Calculated properties

| compound | functional | remark | valence offset (film less substrate) [eV] | conduction offset (film less substrate) [eV] |
|---|---|---|---|---|
| Fm-3m RbCl(100) with a Fm-3m BaS(100) overlayer | r²SCAN+rVV10 with HSE06 band edges | - | 2.47 | -0.754 |
| Fm-3m LiBr(100) on Fd-3m Si(100), fit 2 | r²SCAN+rVV10 with HSE06 band edges | - | -2.92 | 2.10 |
| Cmcm CaSO4(010) on P4/mbm KAlF4(001) | r²SCAN+rVV10 with HSE06 band edges | - | -0.306 | -1.79 |
| P4_2/nmc HfO2(001) with an I4/mmm SnF4(001) overlayer | r²SCAN+rVV10 with HSE06 band edges | - | -1.73 | -2.49 |
| Pca2_1 Bi2MoO6(110) with a Fm-3m BaO(100) overlayer, coincidence cell 2 | r²SCAN+rVV10 with HSE06 band edges | - | 1.27 | 1.45 |
| F-43m AlSb(110) with a F-43m ZnTe(110) overlayer | r²SCAN+rVV10 with HSE06 band edges | - | -0.378 | 0.102 |
| I4/mmm Ba2SnO4(001) with a Fm-3m NaBr(100) overlayer | r²SCAN+rVV10 with HSE06 band edges | - | 0.0225 | 0.938 |
| C2/m AlNbO4(20-1) with a P4_2/mnm TiO2(100) overlayer | r²SCAN+rVV10 with HSE06 band edges | - | -0.902 | -2.64 |
| Pmc2_1 AlInN2(100) [wurtzite (11-20)] with a P31c Si3N4(10-10) overlayer | r²SCAN+rVV10 with HSE06 band edges | - | -0.147 | 3.48 |
| Immm Sr2PdO3(001) with a Fm-3m CaO(100) overlayer | r²SCAN+rVV10 with HSE06 band edges | - | -0.827 | 2.45 |
| I4_1/amd HfSiO4(110) with a Fm-3m RbCl(100) overlayer | r²SCAN+rVV10 with HSE06 band edges | - | 0.815 | -0.183 |
| F-43m CuCl(100) with a Fm-3m MgS(100) overlayer, coincidence cell 2 | r²SCAN+rVV10 with HSE06 band edges | - | -0.429 | 1.04 |
| I4/mmm Ca4P2O(001) with a Pm-3m Ca3PN(100) overlayer, coincidence cell 2 | r²SCAN+rVV10 with HSE06 band edges | - | 1.60 | 1.18 |
| Cmce Ba2PdF6(100) with a Fm-3m MgO(100) overlayer, coincidence cell 2 | r²SCAN+rVV10 with HSE06 band edges | - | 1.50 | 4.16 |
| I4mm BaSrTi2O6(110) [perovskite (100)] with a Fm-3m RbF(100) overlayer | r²SCAN+rVV10 with HSE06 band edges | - | -2.63 | 1.80 |
| Fm-3m SrF2(110) on P-4m2 HgCdTe2(100) [zincblende (110)] | r²SCAN+rVV10 with HSE06 band edges | - | -4.48 | 4.16 |
| Pa-3 RuTe2(100) with a Fm-3m KCl(100) overlayer | r²SCAN+rVV10 with HSE06 band edges | - | -2.02 | 3.88 |
| P6_3/mmc InSe(0001) with a F-43m GaAs(111)A overlayer, coincidence cell 2 | r²SCAN+rVV10 with HSE06 band edges | - | 1.31 | 1.50 |
| P42/nmc ZrO2(101) on R-3m GaGeTe(0001) | r²SCAN+rVV10 with HSE06 band edges | - | -3.17 | 1.72 |
| P6_3mc CdS(11-20) with a P2_1/c LaVO4(001) overlayer | r²SCAN+rVV10 with HSE06 band edges | - | -2.17 | 0.760 |
| Cmce Bi2TeO6(010) with a Pnma NaMgF3(010) overlayer | r²SCAN+rVV10 with HSE06 band edges | - | -2.47 | 4.18 |
| P4_2/nmc HfO2(100) with a Pnma SrGd2O4(101) overlayer, coincidence cell 3 | r²SCAN+rVV10 with HSE06 band edges | 4f levels left out | -0.724 | -1.94 |
| R3m ZrCl2(0001) on F-43m InP(110) | r²SCAN+rVV10 with HSE06 band edges | - | 1.10 | 1.08 |
| Pnma GdAlO3(100) on Pm-3m BaSnO3(110) | r²SCAN+rVV10 with HSE06 band edges | 4f levels left out | 0.563 | 4.81 |